Computed values

[DFT-r2SCAN] GB diffusion of Zr in fcc Cu, Σ9 (221)[1-10] symmetric tilt boundary (remark: this method missed its lab check): activation enthalpy of diffusion in the [1-10] direction, including any defect formation enthalpy = 0.92 eV
[DFT-r2SCAN] Ge diffusion along the Σ5 (310)[001] symmetric tilt grain boundary in fcc Rh (remark: this method missed its lab check; may depend on the cell's width): activation enthalpy of diffusion in the [001] direction, including any defect formation enthalpy = 1.83 eV, activation enthalpy of diffusion in the [1-30] direction, including any defect formation enthalpy = 1.77 eV, minimum activation energy over directions, referenced to bulk diffusion = -1.31 eV, segregation-corrected activation energy difference, Q_gb + E_seg − Q_bulk (easiest direction) = -1.92 eV
[RPBE] N diffusion along the Σ3 (110) twist grain boundary in bcc Mo (remark: the same calculation in r2SCAN missed its lab check): activation enthalpy of diffusion in the [1-12] direction, including any defect formation enthalpy = 1.50 eV, activation enthalpy of diffusion in the [1-1-1] direction, including any defect formation enthalpy = 1.51 eV, minimum activation energy over directions, referenced to bulk diffusion = 0.81 eV, segregation-corrected activation energy difference, Q_gb + E_seg − Q_bulk (easiest direction) = -0.44 eV
[DFT-PBEsol] N diffusion along the (21-31) twin boundary in hcp Ru (remark: the same calculation in r2SCAN missed its lab check): activation enthalpy of diffusion in the [-12-1-3] direction, including any defect formation enthalpy = 0.50 eV, activation energy including any defect formation (in the plane, perpendicular to [-12-1-3]) = 1.37 eV, minimum activation energy over directions, referenced to bulk diffusion = -0.57 eV, segregation-corrected activation energy difference, Q_gb + E_seg − Q_bulk (easiest direction) = -2.31 eV
[DFT-PBEsol] GB diffusion of Th in fcc Ir, Σ9 (114)[1-10] symmetric tilt boundary (remark: the same calculation in r2SCAN missed its lab check): activation enthalpy of diffusion in the [1-10] direction, including any defect formation enthalpy = 2.33 eV, activation enthalpy of diffusion in the [22-1] direction, including any defect formation enthalpy = 5.09 eV, minimum activation energy over directions, referenced to bulk diffusion = -1.05 eV, segregation-corrected activation energy difference, Q_gb + E_seg − Q_bulk (easiest direction) = -4.62 eV
[RPBE] O diffusion along the Σ5 (001) twist grain boundary in bcc W (remark: the same calculation in r2SCAN missed its lab check): activation enthalpy of diffusion in the [310] direction, including any defect formation enthalpy = 0.86 eV, activation enthalpy of diffusion in the [-130] direction, including any defect formation enthalpy = 0.86 eV, minimum activation energy over directions, referenced to bulk diffusion = 0.65 eV, segregation-corrected activation energy difference, Q_gb + E_seg − Q_bulk (easiest direction) = -2.24 eV
[DFT-r2SCAN] Al diffusion along the Cu(111)/Si-terminated 3C-SiC(111) coincidence interface, 13:9 supercell match, relative rotation 13.9°, with the strain (-1.4% and -1.4%) applied to SiC (remark: this method missed its lab check; an idealized interface): activation enthalpy of diffusion in the [-101] direction, including any defect formation enthalpy = 1.73 eV, activation enthalpy of diffusion in the [1-21] direction, including any defect formation enthalpy = 1.73 eV, minimum activation energy over directions, referenced to bulk diffusion = -0.15 eV, segregation-corrected activation energy difference, Q_gb + E_seg − Q_bulk (easiest direction) = -0.12 eV
[DFT-r2SCAN] C diffusion along the Cu(111)/Al-terminated α-Al2O3(0001) coincidence interface, 13:4 supercell match, relative rotation 13.9°, with the strain (-4.2% and -4.2%) applied to Al2O3 (remark: this method missed its lab check; an idealized interface; the cell's two interfaces act on each other across the thin layer): activation enthalpy of diffusion in the [-101] direction, including any defect formation enthalpy = 0.77 eV, activation enthalpy of diffusion in the [1-21] direction, including any defect formation enthalpy = 0.77 eV
[r2SCAN+rVV10] H diffusion along the coincidence interface of Rh(111) with two sheets of graphene, surface cell ratio 13:16, relative rotation 13.9°, residual graphene strain -1.6% / -1.6% (remark: the same calculation in r2SCAN missed its lab check; an idealized interface): activation enthalpy of diffusion in the [-101] direction, including any defect formation enthalpy = 0.20 eV, activation enthalpy of diffusion in the [1-21] direction, including any defect formation enthalpy = 0.20 eV, minimum activation energy over directions, referenced to bulk diffusion = -0.21 eV, segregation-corrected activation energy difference, Q_gb + E_seg − Q_bulk (easiest direction) = -0.99 eV
[DFT-r2SCAN] Sn diffusion along the coincidence interface of Cu(111) with β-Si3N4(0001), 9:1 supercell match, relative rotation 0°, with the strain (-0.3% and -0.3%) applied to Si3N4 (remark: this method missed its lab check; an idealized interface): activation enthalpy of diffusion in the [-101] direction, including any defect formation enthalpy = 1.66 eV, activation enthalpy of diffusion in the [1-21] direction, including any defect formation enthalpy = 1.66 eV
[DFT-r2SCAN] lateral Mg diffusion within the coincidence-lattice interface of Rh(111) on Ti-terminated TiN(111), 16:13 supercell match, relative rotation 13.9°, with the strain (-0.4% and -0.4%) applied to TiN (remark: this method missed its lab check; an idealized interface; metastable, as the host can rebuild around the defect): activation enthalpy of diffusion in the [-101] direction, including any defect formation enthalpy = 3.21 eV, activation enthalpy of diffusion in the [1-21] direction, including any defect formation enthalpy = 3.21 eV, minimum activation energy over directions, referenced to bulk diffusion = -0.39 eV, segregation-corrected activation energy difference, Q_gb + E_seg − Q_bulk (easiest direction) = -0.51 eV
[rev-vdW-DF2] H diffusion along the coincidence interface of Mo(110) with two sheets of graphene, surface cell ratio 16:22, relative rotation 6.2°, residual graphene strain -0.1% / -2.6% (remark: the same calculation in r2SCAN missed its lab check; an idealized interface): activation enthalpy of diffusion in the [-111] direction, including any defect formation enthalpy = 0.80 eV, activation enthalpy of diffusion in the [1-12] direction, including any defect formation enthalpy = 0.80 eV, minimum activation energy over directions, referenced to bulk diffusion = 0.64 eV, segregation-corrected activation energy difference, Q_gb + E_seg − Q_bulk (easiest direction) = -0.35 eV
[RPBE] C diffusion along the coherent interface of Ir(111) with Ru(0001), 1:1 surface unit cells, twist angle 0°, in-plane strain in Ru of 0.5% and 0.5% (remark: the same calculation in r2SCAN missed its lab check; an idealized interface): activation enthalpy of diffusion in the [-101] direction, including any defect formation enthalpy = 1.26 eV, activation enthalpy of diffusion in the [1-21] direction, including any defect formation enthalpy = 1.26 eV, minimum activation energy over directions, referenced to bulk diffusion = -0.23 eV, segregation-corrected activation energy difference, Q_gb + E_seg − Q_bulk (easiest direction) = -0.67 eV
[rev-vdW-DF2] H diffusion along the coincidence interface of Ir(111) with two sheets of graphene, surface cell ratio 13:16, relative rotation 13.9°, residual graphene strain -0.5% / -0.5% (remark: the same calculation in r2SCAN missed its lab check; an idealized interface): activation enthalpy of diffusion in the [-101] direction, including any defect formation enthalpy = 0.06 eV, activation enthalpy of diffusion in the [1-21] direction, including any defect formation enthalpy = 0.06 eV, minimum activation energy over directions, referenced to bulk diffusion = -0.25 eV, segregation-corrected activation energy difference, Q_gb + E_seg − Q_bulk (easiest direction) = -1.63 eV
[RPBE] intergranular diffusion of Ti along the Σ5 (210)[001] symmetrical tilt boundary in fcc Al (remark: the same calculation in r2SCAN missed its lab check; may depend on the cell's width): activation enthalpy of diffusion in the [001] direction, including any defect formation enthalpy = 1.23 eV, activation enthalpy of diffusion in the [1-20] direction, including any defect formation enthalpy = 1.37 eV, minimum activation energy over directions, referenced to bulk diffusion = -0.83 eV, segregation-corrected activation energy difference, Q_gb + E_seg − Q_bulk (easiest direction) = -0.94 eV